Q: What does harmonic transition-state theory on rev-vdW-DF2 give for Ru(CO)4(a) → Ru(CO)3(a) + CO(a) on Ru(0001) precovered with 7.9 × 10¹⁴ NH/cm² (slab area 1.02 × 10⁻¹⁴ cm² per cell) (remark: this method missed its lab check on clean surfaces' barriers; a ligand is bound by another atom than usual; the layer rearranges into a higher form than its reference, and a lower one may exist; may be too fast, as any rise to the separated fragments isn't counted)?
A: The log10(k1/s⁻¹), forward step, T = 200 °C is 13.0, the log10(k1/s⁻¹), forward step, T = 300 °C is 13.1 and the log10(k1/s⁻¹), forward step, T = 400 °C is 13.1.

Task: estimate the harmonic transition-state theory on rev-vdW-DF2 result for the reaction Ir(Me-amd)(CO)2* → Ir(Me-amd)(CO)* + CO* on Ir(111) precovered with 7.4 O per nm² (1.61 nm² cell, Me-amd: N,N'-dimethylacetamidinate) (remark: this method missed its lab check on clean surfaces' barriers; the barrier may be too high, as the path starts above the reactants' lowest state; may be too fast, as any rise to the separated fragments isn't counted).
Answer: log10(k1/s⁻¹), forward step, T = 200 °C 6.4, log10(k1/s⁻¹), forward step, T = 300 °C 7.5, log10(k1/s⁻¹), forward step, T = 400 °C 8.3 and decadic logarithm of the reactive sticking coefficient at 300 °C in the absence of blocking by the layer 0.0

Task: estimate the harmonic transition-state theory on RPBE//rev-vdW-DF2 result for CFO(ads) → CO(ads) + F(ads) on the Rh(100) surface (remark: the saddle is mainly another motion than the bond's breaking).
Answer: log10(k1/s⁻¹), forward step, T = 200 °C 11.5, log10(k1/s⁻¹), forward step, T = 300 °C 11.9, log10(k1/s⁻¹), forward step, T = 400 °C 12.2 and log₁₀(k_−1/s⁻¹), reverse step, per site with θ = 1 for each reacting adsorbate, T = 300 °C 2.4

Q: What does harmonic transition-state theory on optB88-vdW//rev-vdW-DF2 give for the ALD surface step HCOOH* + F* → HCOO* + HF* on Mo(321) with 10.8 nm⁻² of preadsorbed F (slab area 1.11 × 10⁻¹⁴ cm² per cell) (remark: the same calculation in rev-vdW-DF2 missed its lab check on clean surfaces' barriers)?
A: The log₁₀(k1/s⁻¹), forward step, per site with θ = 1 for each adsorbed reactant, T = 200 °C is 4.3, the log₁₀(k1/s⁻¹), forward step, per site with θ = 1 for each adsorbed reactant, T = 300 °C is 5.6, the log₁₀(k1/s⁻¹), forward step, per site with θ = 1 for each adsorbed reactant, T = 400 °C is 6.6 and the log₁₀(k_−1/s⁻¹), reverse step, per site with θ = 1 for each reacting adsorbate, T = 300 °C is 5.8.